Computed values

| Formula | System | Method | Remark | Result |
|---|---|---|---|---|
| (2×2)-O_hcp/Ru(0001) at θ_O = 0.25 | surface Ru atom (bonded to 9 Ru, and to O of the adsorbate; 1.2 Å below the adsorbate-free surface's top heavy atom) beside the adsorbed product of the step MoO2Cl2 → MoO2Cl* + Cl*, coverage 0.99 per nm² | r2SCAN ΔSCF on r2SCAN+rVV10 geometries | its lab check passed, but had no case like this; the product may have lower forms | binding energy E_b of the ruthenium 3d5/2 level with respect to the Fermi energy after calibration to one experimental line 279.94 eV; Ru 3d5/2 core-level shift with respect to the substrate line -0.05 eV; initial-state contribution to the Ru 3d5/2 core-level shift relative to the substrate peak -0.04 eV; Ru 3d5/2 core-level shift from the substrate line (final-state part only) -0.01 eV |
| clean (110)-oriented RuAl surface | surface Ru atom (bonded to 6 Al and 4 Ru, and to N of the adsorbate; 0.2 Å above the adsorbate-free surface's top heavy atom) beside intact adsorbed NF3, coverage 1.00 per nm² | r2SCAN ΔSCF on r2SCAN+rVV10 geometries | its lab check passed, but had no case like this; its calibration, in a metal, may not carry over; at best metastable, as a reacted form is lower | binding energy E_b of the ruthenium 3d5/2 level with respect to the Fermi energy after calibration to one experimental line 279.02 eV |